beta-molybdenum monoboride (space group Cmcm) was studied in DFT-r2SCAN, where its largest B–ligand distance in the first coordination shell equals 1.846 Å. Sc4InB2N7 (space group Cm) (biaxial ε∥ = -1%, (001) plane) was studied in DFT-PBE, where its largest B–ligand distance in the first coordination shell equals 1.420 Å and its ε⊥ (normal to the (001) plane) equals 0.872 %. Within DFT-PBEsol, MoB4 (space group Immm) (+1% biaxial strain in the (001) plane) is found to have a largest B–ligand distance in the first coordination shell of 1.943 Å and an ε⊥ (normal to the (001) plane) of -0.194 %. Within DFT-PBEsol, CoNiB2 (space group Amm2) (biaxial ε∥ = +1.5%, (001) plane) is found to have a largest B–ligand distance in the first coordination shell of 2.159 Å. B2NP (space group Cm) (biaxial ε∥ = -1.5%, (001) plane) was studied in DFT-PBEsol, where its largest B–ligand distance in the first coordination shell equals 1.935 Å and its ε⊥ (normal to the (001) plane) equals 0.608 %. Within DFT-PBEsol, BC2As (space group Pmm2) is found to have a largest B–ligand distance in the first coordination shell of 1.684 Å. Mg3FeB8 (space group Cmmm) (biaxial ε∥ = +1%, (001) plane) was studied in DFT-PBE, where its largest B–ligand distance in the first coordination shell equals 1.805 Å and its ε⊥ (normal to the (001) plane) equals -0.226 %. In3BAs4 (space group Pm) (+3% uniaxial strain along [010]) was studied in DFT-PBE, where its largest B–ligand distance in the first coordination shell equals 2.419 Å and its mean ε_trans equals -0.716 %. BPO4 (space group I222) was studied in PBE+D3(BJ), where its largest B–ligand distance in the first coordination shell equals 1.508 Å. Mn2AlB2 MAB phase (space group Cmmm) (-1.2% uniaxial strain along [100]) was studied in DFT-PBE, where its largest B–ligand distance in the first coordination shell equals 1.739 Å and its mean ε_trans equals 0.437 %. Within rev-vdW-DF2, Al3B5N8 (space group Pmm2) (P = 8 GPa) is found to have a largest B–ligand distance in the first coordination shell of 1.628 Å and a volume strain εV of -13.12 %. Within DFT-PBEsol, FeCo2NiB2 (space group Cm) (+2% biaxial strain in the (010) plane) is found to have a largest B–ligand distance in the first coordination shell of 2.165 Å and an ε⊥ (normal to the (010) plane) of -2.085 %. orthorhombic lanthanum borate (P = 3 GPa) was studied in DFT-PBEsol, where its largest B–ligand distance in the first coordination shell equals 1.375 Å and its volume strain εV equals -2.622 %. Within DFT-PBEsol, MoCrB8 (space group C2/m) (under uniaxial strain of -0.8% in the [010] direction) is found to have a largest B–ligand distance in the first coordination shell of 2.264 Å and a mean ε_trans of 0.123 %. TaMnB2 (space group Amm2) (biaxial ε∥ = +0.75%, (010) plane) was studied in DFT-PBEsol, where its largest B–ligand distance in the first coordination shell equals 1.806 Å and its ε⊥ (normal to the (010) plane) equals -0.564 %. ScBP2 (space group Amm2) (P = 12 GPa) was studied in DFT-PBEsol, where its largest B–ligand distance in the first coordination shell equals 1.949 Å and its volume strain εV equals -11.99 %. Within PBE+D3(BJ), AlB7N8 (space group Pmm2) is found to have a largest B–ligand distance in the first coordination shell of 1.510 Å. MgAl3B8 (space group Pmmm) was studied in DFT-PBEsol, where its largest B–ligand distance in the first coordination shell equals 1.759 Å. chromium tetraboride (space group Immm) was studied in DFT-PBEsol, where its largest B–ligand distance in the first coordination shell equals 1.845 Å.